According to r2SCAN, the Cd₂Hg₂STe₃ (010) surface (space group #8) (9.0 Å film) has an ionization energy of 5.49 eV.
At the GAM level, ZnMoF₆ (space group #148) shows a net moment of 0.25 μB/atom.
At the SevenNet-0 (machine-learned potential) level, AuAgCuIn (space group #156) shows a bulk modulus of 83 GPa.
According to SevenNet-0 (machine-learned potential), ScGeTaO₆ (space group #102) has a bulk modulus of 194 GPa.
At the r2SCAN level, a neutral sulfur monovacancy (v_{S}) (next to 2 Mo and 1 V) in a sheet of MoVS₄ (36-atom cell, from the pure elements) shows a defect formation energy of 2.38 eV.
At the HSEsol level, the (110) surface of LaNiBi (space group F-43m) (4.7 Å film) shows a calculated smallest direct gap of 1.035 eV.
At the HSE06 level, the Cu₂GeSe₂Te (100) surface (space group #44) (8.1 Å film) (remark: doubtful: this k-mesh is coarse for a metal) shows an electron affinity of 4.88 eV.
At the PBEsol level, a niobium substitutional on tin (Nb_{Sn}) in Sr₂SnF₈ (space group #12) (1 in 4) shows a calculated widest gap near the Fermi level of 4.235 eV and a calculated gap between filled and empty levels of 0.480 eV.
At the r2SCAN level, Nb₃Mo₂CrC₂N₄ (space group #8) (remark: doubtful: it includes the strain energy of another functional's geometry) shows an energy of formation of -0.58 eV/atom.
According to HSE06, neutral antisite platinum on the sulfur sublattice (Pt_{S}) (next to 1 Pt and 1 S) in BaPtS₆ (space group #2) (24-atom cell, from the pure elements) (remark: doubtful: it includes the strain energy of another functional's geometry) has a defect formation energy of 1.60 eV.
According to PBEsol, the HfTiV₂N₄ (11-20) surface (space group #160) (7.5 Å film) has a surface energy of 2.46 J/m2.
According to PBEsol+DMFT, Nb substituting for Zn in ZnTe (space group F-43m) (1 in 16) has a largest lasting moment of a d shell in the paramagnet of 2.630 μB and a largest instantaneous moment of a d shell of 2.872 μB.
At the r2SCAN level, Si substituting for C in W2C (space group Pbcn) (1 in 8) shows a density of states within about 0.4 eV of the Fermi level of 0.472 states/eV per atom.
According to r²SCAN+rVV10, a nanosheet of CrPO₅ (space group #85) (1 layer) has a largest spin moment on one atom of 0.870 μB.
At the LDA level, a neutral tin monovacancy (V_{Sn}) in SnSi₅ (space group #36) (36-atom cell) shows a density of states within about 0.4 eV of the Fermi level of 0.173 states/eV per atom.
According to r²SCAN+rVV10, a neutral silicon monovacancy (V_{Si}) (site 3 of 5) in Si₄C (space group #44) (30-atom cell) has a density of states within about 0.4 eV of the Fermi level of 0.070 states/eV per atom.